r2SCAN molecular dynamics run on (100)-oriented Ge slab with a 2×1 reconstruction and every dimer atom singly terminated by H, recoil ejection of GeH from the surface, single 8.04 eV recoil event, entire GeH fragment knocked perpendicularly away from the surface, initially held by 3 Ge–Ge bonds with its Ge atom 1.45 Å lower than the highest atom, lateral cell area 1.28 nm², 0 K finished: maximum retarding force on the recoiling GeH fragment = 3.95 eV/Å, GeH displacement along the outward normal at peak force = 1.08 Å, polar ejection angle θ of GeH at the moment of escape = 36 degrees, parallel kinetic energy E_∥ of GeH on clearing the surface = 0.42 eV, KE_rot + KE_vib of GeH as it clears the surface = 0.14 eV, E_kin of the slab at the instant the ejected GeH clears the surface = 0.40 eV